Simulation summary

formula & system & functional & remark & result \\
\hline
bare α-Al2O3(0001) & F atom (bonded to Al of the surface; F-surface Al 1.64 Å) of the adsorbed product of the step WF5* → WF4* + F* (earlier: WF6 dissociates at its bond to F), coverage 0.73 per nm² & r²SCAN ΔSCF on r²SCAN+rVV10 geometries & its lab check passed, but had no case like this; the product may have lower forms & BE(F 1s) relative to E_vac of the surface prior to adsorption (single-line experimental calibration) 689.49 eV \\
aqueous-phase reaction of HF2⁻ with Si(OH)3-Si(SiH3)3 (Si cluster model) that breaks the Si-Si bond & associative attack at 1 molar etchant, with 3 more water molecules included explicitly & B3LYP-D4/C-PCM & this method missed its lab check & free-energy increase ΔG at 25 °C between the two states identified by ωB97M-V as setting the barrier 56.4 kJ mol⁻¹ \\
the aqueous cleavage of the Zn-O bond of Zn(OH)(H2O)2-OZn(OH)(H2O)2 (a cluster model of an oxide of In, Ga, Zn or Sn, such as IGZO or ITO) by acetic acid & 3 further explicit waters, etchant at 1 mol/L, an alternative to the lowest path found, a path on which the metal first binds the new group & PBE0-D3(BJ)/SMD//B3LYP-D4 & this method missed its lab check; the metal has fewer neighbors than in many solids, so may react far more easily than its film; the metal may hold too few waters; ωB97M-V's barriers on metals are below measured ones; forms with a further bridge, which can be much lower, were left out & Gibbs energy of activation at 25 °C taken as the largest increase from the reactants or any preceding minimum 26.2 kJ mol⁻¹ \\
[Sc(H2PO4)(H2O)5]²⁺ + H2PO4⁻ = [Sc(H2PO4)2(H2O)4]⁺ + H2O (aqueous) & ligand, in any protonation state: phosphate & PBE0-D3(BJ)/SMD//B3LYP-D4 with no outer waters & the same calculation in ωB97M-V/SMD missed its lab check; the method's mean absolute error on like measurements is 10.0 log units & log10 of the complex formation constant at 25 °C 10.7 \\